Within PET-OMat-S (machine-learned potential), RuPd2NiGe2 (P-4m2) is found to have a C44 of 25.55 GPa, a Poisson's ratio νH in the Hill approximation of 0.390, a longitudinal wave velocity of the polycrystalline aggregate of 4.597 km/s, a shear sound speed (polycrystalline) of 1.950 km/s and a Debye temperature from elastic constants of 267.9 K.

Within PET-OMat-S (machine-learned potential), Y2Cu2Te (P-6m2) is found to have a C44 of 23.81 GPa, a Poisson's ratio νH in the Hill approximation of 0.352, a longitudinal wave velocity of the polycrystalline aggregate of 4.001 km/s, a shear sound speed (polycrystalline) of 1.913 km/s and a Debye temperature from elastic constants of 224.1 K.

Within PET-OMAD-S (machine-learned potential), Sc3Zr (P4/mmm) is found to have a C44 of 35.56 GPa, a Poisson's ratio νH in the Hill approximation of 0.308, a longitudinal wave velocity of the polycrystalline aggregate of 4.739 km/s, a shear sound speed (polycrystalline) of 2.498 km/s and a Debye temperature from elastic constants of 292.0 K.

NaBeSb (P-6m2) was studied in PBEsol, where its C44 equals 5.65 GPa and its Poisson's ratio νH in the Hill approximation equals 0.270.

Within PET-OMAD-S (machine-learned potential), YPd4CuGa2 (P4/mmm) is found to have a C44 of 41.58 GPa, a Poisson's ratio νH in the Hill approximation of 0.430, a longitudinal wave velocity of the polycrystalline aggregate of 4.099 km/s, a shear sound speed (polycrystalline) of 1.438 km/s and a Debye temperature from elastic constants of 195.8 K.

Within PET-OMAD-S (machine-learned potential), BaCu2O2 (I41/amd) is found to have a C44 of 9.81 GPa, a Poisson's ratio νH in the Hill approximation of 0.376, a longitudinal wave velocity of the polycrystalline aggregate of 4.074 km/s, a shear sound speed (polycrystalline) of 1.814 km/s and a Debye temperature from elastic constants of 241.1 K.

Within LDA, ZnCd3STe3 (P3m1) is found to have a C44 of 13.43 GPa, a Poisson's ratio νH in the Hill approximation of 0.376, a longitudinal wave velocity of the polycrystalline aggregate of 3.391 km/s, a shear sound speed (polycrystalline) of 1.513 km/s and a Debye temperature from elastic constants of 164.1 K.

GdSnN (P4/nmm) was studied in MACE-MPA-0 (machine-learned potential), where its C44 equals 6.78 GPa, its Poisson's ratio νH in the Hill approximation equals 0.314, its longitudinal wave velocity of the polycrystalline aggregate equals 2.600 km/s, its shear sound speed (polycrystalline) equals 1.353 km/s and its Debye temperature from elastic constants equals 160.2 K.

CaRh3SiGe (P-6m2) was studied in PET-OMAD-S (machine-learned potential), where its C44 equals 85.10 GPa, its Poisson's ratio νH in the Hill approximation equals 0.275, its longitudinal wave velocity of the polycrystalline aggregate equals 5.804 km/s, its shear sound speed (polycrystalline) equals 3.231 km/s and its Debye temperature from elastic constants equals 422.5 K.

Cs2HgPbSe4 (I-4) was studied in LDA, where its C44 equals 5.55 GPa.

Hg2Zn6S5Se3 (P3m1) was studied in PET-OMat-S (machine-learned potential), where its C44 equals 22.61 GPa, its Poisson's ratio νH in the Hill approximation equals 0.310, its longitudinal wave velocity of the polycrystalline aggregate equals 4.128 km/s, its shear sound speed (polycrystalline) equals 2.167 km/s and its Debye temperature from elastic constants equals 253.6 K.

Within PET-OMat-S (machine-learned potential), Li2Sr2PSb (P-6m2) is found to have a C44 of 30.68 GPa, a Poisson's ratio νH in the Hill approximation of 0.190, a longitudinal wave velocity of the polycrystalline aggregate of 4.517 km/s, a shear sound speed (polycrystalline) of 2.795 km/s and a Debye temperature from elastic constants of 312.4 K.

Within PET-OMAD-S (machine-learned potential), CdHgZn2S4 (I-4) is found to have a C44 of 34.61 GPa, a Poisson's ratio νH in the Hill approximation of 0.339, a longitudinal wave velocity of the polycrystalline aggregate of 4.291 km/s, a shear sound speed (polycrystalline) of 2.118 km/s and a Debye temperature from elastic constants of 253.1 K.

ZrTiMo (I4mm) was studied in MACE-MPA-0 (machine-learned potential), where its C44 equals 20.38 GPa, its Poisson's ratio νH in the Hill approximation equals 0.383, its longitudinal wave velocity of the polycrystalline aggregate equals 4.714 km/s, its shear sound speed (polycrystalline) equals 2.051 km/s and its Debye temperature from elastic constants equals 260.2 K.

Within HSE06, ScZnIn (F-43m) is found to have a C44 of 51.62 GPa, a Poisson's ratio νH in the Hill approximation of 0.227, a longitudinal wave velocity of the polycrystalline aggregate of 4.805 km/s, a shear sound speed (polycrystalline) of 2.857 km/s and a Debye temperature from elastic constants of 338.4 K.

La2InCuSi2 (P-6m2) was studied in MACE-MPA-0 (machine-learned potential), where its C44 equals 45.11 GPa, its Poisson's ratio νH in the Hill approximation equals 0.249, its longitudinal wave velocity of the polycrystalline aggregate equals 4.501 km/s, its shear sound speed (polycrystalline) equals 2.600 km/s and its Debye temperature from elastic constants equals 299.0 K.

YAuNiGe2 (I-4m2) was studied in PET-OMat-S (machine-learned potential), where its C44 equals 39.39 GPa, its Poisson's ratio νH in the Hill approximation equals 0.363, its longitudinal wave velocity of the polycrystalline aggregate equals 4.030 km/s, its shear sound speed (polycrystalline) equals 1.870 km/s and its Debye temperature from elastic constants equals 238.8 K.

Within MACE-MPA-0 (machine-learned potential), NbPdSi (P-62m) is found to have a C44 of 128.9 GPa, a Poisson's ratio νH in the Hill approximation of 0.326, a longitudinal wave velocity of the polycrystalline aggregate of 5.926 km/s, a shear sound speed (polycrystalline) of 3.014 km/s and a Debye temperature from elastic constants of 407.7 K.

Ta2NbWO6 (R3) was studied in PET-MAD-S 1.6 (machine-learned potential), where its C44 equals 132.7 GPa, its maximum zone-centre phonon frequency ω_max of the modelled cell equals 583.1 1/cm, its Poisson's ratio νH in the Hill approximation equals 0.317, its longitudinal wave velocity of the polycrystalline aggregate equals 5.863 km/s, its shear sound speed (polycrystalline) equals 3.035 km/s and its Debye temperature from elastic constants equals 450.2 K.

Within HSE06, Sc2AlGa (Fm-3m) is found to have a C44 of 86.95 GPa and a Poisson's ratio νH in the Hill approximation of 0.275.

Within PET-MAD-S 1.6 (machine-learned potential), Y3ScC2 (R-3m) is found to have a C44 of 20.48 GPa, a maximum zone-centre phonon frequency ω_max of the modelled cell of 497.3 1/cm, a mixing energy relative to Y2C and Sc2C in the R-3m structure of 11.43 meV atom⁻¹, a Poisson's ratio νH in the Hill approximation of 0.227, a longitudinal wave velocity of the polycrystalline aggregate of 4.769 km/s and a shear sound speed (polycrystalline) of 2.835 km/s.

In4NPAs2 (R3m) was studied in SevenNet-0 (machine-learned potential), where its C44 equals 10.85 GPa, its Poisson's ratio νH in the Hill approximation equals 0.364, its Vickers hardness HV from an empirical formula equals 2.491 GPa, its longitudinal wave velocity of the polycrystalline aggregate equals 3.772 km/s, its shear sound speed (polycrystalline) equals 1.746 km/s and its Debye temperature from elastic constants equals 200.0 K.

Within PET-OMAD-S (machine-learned potential), SrPtCu (P-6m2) is found to have a C44 of 27.14 GPa, a Poisson's ratio νH in the Hill approximation of 0.333, a longitudinal wave velocity of the polycrystalline aggregate of 3.579 km/s, a shear sound speed (polycrystalline) of 1.792 km/s and a Debye temperature from elastic constants of 214.4 K.

NiPtAs2 (P-3m1) was studied in SevenNet-0 (machine-learned potential), where its C44 equals 10.96 GPa, its Poisson's ratio νH in the Hill approximation equals 0.448, its longitudinal wave velocity of the polycrystalline aggregate equals 3.948 km/s, its shear sound speed (polycrystalline) equals 1.208 km/s and its Debye temperature from elastic constants equals 161.8 K.

Sr2HgO3 (R-3m) was studied in MACE-MPA-0 (machine-learned potential), where its C44 equals 11.71 GPa and its Poisson's ratio νH in the Hill approximation equals 0.343.

wurtzite zinc selenide (at p = 1 GPa) was studied in PET-OMAD-S (machine-learned potential), where its C44 equals 24.04 GPa, its Poisson's ratio νH in the Hill approximation equals 0.317, its longitudinal wave velocity of the polycrystalline aggregate equals 4.428 km/s, its shear sound speed (polycrystalline) equals 2.293 km/s and its Debye temperature from elastic constants equals 272.6 K. In experiments on ZnSe (F-43m) at ambient pressure, the Poisson's ratio is 0.28 (polycrystal, CVD), the longitudinal speed of sound is 4.37 km/s and the transverse speed of sound is 2.46 km/s. In experiments on ZnSe (sphalerite, F-43m) at ambient pressure, the Debye temperature is 278 K (0 K).

WNb5C6 (P-6m2) was studied in SevenNet-l3i5 (machine-learned potential), where its C44 equals 112.2 GPa, its Poisson's ratio νH in the Hill approximation equals 0.287, its longitudinal wave velocity of the polycrystalline aggregate equals 7.254 km/s, its shear sound speed (polycrystalline) equals 3.963 km/s and its Debye temperature from elastic constants equals 581.8 K.

Within PET-MAD-S 1.6 (machine-learned potential), Sc2InYN4 (P4mm) is found to have a C44 of 128.5 GPa, a Poisson's ratio νH in the Hill approximation of 0.213, a longitudinal wave velocity of the polycrystalline aggregate of 7.545 km/s, a shear sound speed (polycrystalline) of 4.555 km/s and a Debye temperature from elastic constants of 644.6 K.

BaPtS (P63/mmc) was studied in PET-OMAD-S (machine-learned potential), where its C44 equals 31.50 GPa, its Poisson's ratio νH in the Hill approximation equals 0.298, its longitudinal wave velocity of the polycrystalline aggregate equals 3.832 km/s, its shear sound speed (polycrystalline) equals 2.054 km/s and its Debye temperature from elastic constants equals 240.6 K.

CsKRbBiF6 (R3) was studied in SevenNet-l3i5 (machine-learned potential), where its C44 equals 11.87 GPa, its maximum zone-centre phonon frequency ω_max of the modelled cell equals 424.4 1/cm, its Poisson's ratio νH in the Hill approximation equals 0.303, its longitudinal wave velocity of the polycrystalline aggregate equals 3.037 km/s, its shear sound speed (polycrystalline) equals 1.614 km/s and its Debye temperature from elastic constants equals 190.2 K.

PdNiAgSn (I-4m2) was studied in PBEsol, where its C44 equals 68.00 GPa, its polarization-averaged intraband plasma energy equals 6.892 eV, its in-plane Drude plasma frequency equals 6.776 eV, its c-axis Drude plasma frequency equals 7.120 eV, its direction-averaged ρλ equals 7.967 10⁻¹⁶ Ω m² and its (ρλ)_ab equals 8.067 10⁻¹⁶ Ω m².

Within PET-OMat-S (machine-learned potential), CaNi2Ga (R-3m) is found to have a C44 of 14.49 GPa, a Poisson's ratio νH in the Hill approximation of 0.306, a longitudinal wave velocity of the polycrystalline aggregate of 4.461 km/s, a shear sound speed (polycrystalline) of 2.359 km/s and a Debye temperature from elastic constants of 299.3 K.